DFT results

[LAK on r2SCAN geometries] amorphous form of InGaZnO₄, Zn atom (bonded to 4 O; 3.58 Å from the defect) at an O vacancy holding one H (charge +1; as H on metal; the missing O was bonded to 1 Ga and 2 Zn; nearest metals Ga at 1.7 Å, Zn at 2.2 Å, Zn at 2.3 Å, Ga at 3.2 Å and Ga at 3.4 Å) (remark: such values missed their lab check; a learned potential made the glass): ⁶⁷Zn quadrupolar coupling constant C_Q = 31.9 MHz
[r²SCAN] amorphous mixed oxide of indium, gallium and zinc in the atomic proportions 1:1:4, Zn atom (bonded to 4 O at 1.93 to 2.00 Å), defect-free, quenched sample 4 (remark: such values missed their lab check; a learned potential made the glass; the sign means little, as η is near 1): ⁶⁷Zn quadrupolar coupling constant C_Q = 9.5 MHz, EFG asymmetry parameter η = 0.97
[HSE06 on r2SCAN geometries] amorphous oxide of In and Zn in the atomic ratio 1:3, Zn atom (neighbours O at 1.94, 1.97, 1.99 and 2.09 Å; nearest metal Zn at 2.94 Å; 2.28 Å from the defect) at interstitial H (charge +1; as a hydroxyl; nearest metals Zn at 2.3 Å, Zn at 2.3 Å, Zn at 2.5 Å, Zn at 2.5 Å and In at 2.6 Å) (remark: such values missed their lab check; a learned potential made the glass): ⁶⁷Zn quadrupolar coupling constant C_Q = 20.3 MHz, EFG asymmetry parameter η = 0.67
[HSE06 on r2SCAN geometries] amorphous mixed oxide of indium, gallium and zinc in the atomic proportions 3:1:2, Zn atom (bonded to 4 O; 3.62 Å from the defect) at an O vacancy (charge +2; the missing O was bonded to 3 In and 1 Zn; nearest metals In at 2.4 Å, In at 2.5 Å, In at 2.6 Å, Zn at 2.8 Å and In at 3.5 Å) (remark: such values missed their lab check; a learned potential made the glass; the sign means little, as η is near 1): ⁶⁷Zn quadrupolar coupling constant C_Q = -16.4 MHz
[HSE06 on r2SCAN geometries] amorphous oxide of Ga and Zn in the atomic ratio 1:2, Zn atom (bonded to 4 O; 3.68 Å from the defect) at an O vacancy holding two H (charge 0; as two H on metals; the missing O was bonded to 1 Ga and 3 Zn; nearest metals Zn at 1.6 Å, Ga at 1.9 Å, Zn at 1.9 Å, Zn at 3.0 Å and Zn at 3.2 Å) (remark: such values missed their lab check; a learned potential made the glass): ⁶⁷Zn quadrupolar coupling constant C_Q = 10.2 MHz
[LAK on r2SCAN geometries] amorphous mixed oxide of indium, gallium and zinc in the atomic proportions 1:3:6, Zn atom (bonded to 3 O and 1 H; to 4 O without the defect; 1.84 Å from the defect) (the higher in coupling of 2 such) at an O vacancy holding one H (charge +1; as H on metal; the missing O was bonded to 1 Ga and 3 Zn; nearest metals Zn at 1.7 Å, Zn at 1.9 Å, Zn at 2.2 Å, Ga at 2.9 Å and Zn at 2.9 Å) (remark: such values missed their lab check; a learned potential made the glass; the sign means little, as η is near 1): ⁶⁷Zn quadrupolar coupling constant C_Q = 23.4 MHz
[HSE06 on r2SCAN geometries] amorphous oxide of In and Zn in the atomic ratio 1:5, Zn atom (bonded to 4 O; to 5 O without the defect; 3.95 Å from the defect) at an O vacancy (charge +2; the missing O was bonded to 2 In and 2 Zn; nearest metals In at 1.8 Å, Zn at 2.2 Å, Zn at 2.5 Å, In at 2.9 Å and Zn at 3.2 Å) (remark: such values missed their lab check; a learned potential made the glass): ⁶⁷Zn quadrupolar coupling constant C_Q = 23.0 MHz
[HSE06 on r2SCAN geometries] amorphous mixed oxide of indium, gallium and zinc in the atomic proportions 5:1:3, Zn atom (bonded to 4 O; 3.91 Å from the defect) at an O vacancy (charge 0; the missing O was bonded to 4 In; nearest metals In at 1.7 Å, In at 1.9 Å, In at 2.1 Å, In at 2.6 Å and Zn at 3.2 Å) (remark: such values missed their lab check; a learned potential made the glass; it may ionize in a larger cell): ⁶⁷Zn quadrupolar coupling constant C_Q = 17.1 MHz
[HSE06 on r2SCAN geometries] amorphous mixed oxide of indium, gallium and zinc in the atomic proportions 2:2:1, Zn atom (bonded to 4 O; 3.65 Å from the defect) at interstitial H (charge +1; as a hydroxyl; nearest metals In at 2.3 Å, In at 2.6 Å, In at 2.7 Å, In at 2.7 Å and Ga at 3.0 Å) (remark: such values missed their lab check; a learned potential made the glass; includes a lasting rearrangement of the glass): ⁶⁷Zn quadrupolar coupling constant C_Q = 29.4 MHz
[LAK on r2SCAN geometries] amorphous In-Ga-Zn oxide (In:Ga:Zn = 1:1:2), Zn atom (bonded to 4 O; 3.29 Å from the defect) at interstitial H (charge +1; as a hydroxyl; nearest metals Ga at 2.4 Å, Zn at 2.6 Å, Zn at 2.8 Å, Ga at 2.8 Å and In at 3.0 Å) (remark: such values missed their lab check; a learned potential made the glass): ⁶⁷Zn quadrupolar coupling constant C_Q = 26.4 MHz
[LAK on r2SCAN geometries] amorphous oxide of In and Zn in the atomic ratio 1:1, Zn atom (bonded to 4 O at 1.98 to 2.16 Å), defect-free, quenched sample 3 (remark: such values missed their lab check; a learned potential made the glass): ⁶⁷Zn quadrupolar coupling constant C_Q = 13.7 MHz
[LAK on r2SCAN geometries] amorphous mixed oxide of indium, gallium and zinc in the atomic proportions 2:1:2, Zn atom (bonded to 3 O; to 4 O without the defect; 2.40 Å from the defect) at interstitial H (charge -1; as a hydroxyl; nearest metals Zn at 2.3 Å, Zn at 2.4 Å, In at 2.5 Å, In at 2.7 Å and In at 3.3 Å) (remark: such values missed their lab check; a learned potential made the glass; metals trap two of the electrons, and in HSE06 such forms are almost never as stable as charge +1; includes a lasting rearrangement of the glass): ⁶⁷Zn quadrupolar coupling constant C_Q = 56.1 MHz
[HSE06 on r2SCAN geometries] amorphous In-Ga-Zn oxide (In:Ga:Zn = 2:1:1), Zn atom (bonded to 5 O; 2.65 Å from the defect) at an O vacancy (charge +2; the missing O was bonded to 2 In and 1 Ga; nearest metals In at 2.2 Å, Ga at 2.7 Å, Zn at 2.7 Å, In at 2.7 Å and Zn at 3.0 Å) (remark: such values missed their lab check; a learned potential made the glass): ⁶⁷Zn quadrupolar coupling constant C_Q = 7.2 MHz
[r²SCAN] amorphous mixed oxide of indium, gallium and zinc in the atomic proportions 5:1:6, Zn atom (bonded to 4 O; 2.92 Å from the defect) at an O vacancy (charge 0; the missing O was bonded to 1 In, 1 Ga and 2 Zn; nearest metals Ga at 1.7 Å, In at 1.8 Å, Zn at 1.9 Å, Zn at 2.8 Å and Zn at 2.9 Å) (remark: such values missed their lab check; a learned potential made the glass): ⁶⁷Zn quadrupolar coupling constant C_Q = 22.4 MHz, EFG asymmetry parameter η = 0.48
[r²SCAN] amorphous mixed oxide of indium, gallium and zinc in the atomic proportions 1:3:2, Zn atom (bonded to 4 O; 3.31 Å from the defect) at interstitial H (charge +1; as a hydroxyl; nearest metals Ga at 2.3 Å, Zn at 2.4 Å, Ga at 3.3 Å, Zn at 3.3 Å and Zn at 3.4 Å) (remark: such values missed their lab check; a learned potential made the glass): ⁶⁷Zn quadrupolar coupling constant C_Q = -38.6 MHz, EFG asymmetry parameter η = 0.66
[r²SCAN] amorphous In-Zn oxide (In:Zn = 1:2), Zn atom (bonded to 4 O at 1.91 to 2.12 Å), defect-free, quenched sample 2 (remark: such values missed their lab check; a learned potential made the glass): ⁶⁷Zn quadrupolar coupling constant C_Q = 14.2 MHz, EFG asymmetry parameter η = 0.78